Within PBEsol ΔSCF on r2SCAN+rVV10 geometries, a surface Hf atom (bonded to 4 O and 2 F, and to N of the adsorbate; 1.0 Å below the adsorbate-free surface's top heavy atom) beside intact adsorbed NH3 on fluorinated m-HfO2(001) with 7.6 bridging F/nm² (coverage 0.95 per nm²) (remark: its lab check passed, but had no case like this; one of several forms of this termination; the surface is metastable, as it has a lower form; less sure for a transition metal in a compound) is found to have a hafnium 4f7/2 core-electron binding energy shift (ΔCEBE) from the same level in the substrate of 0.06 eV.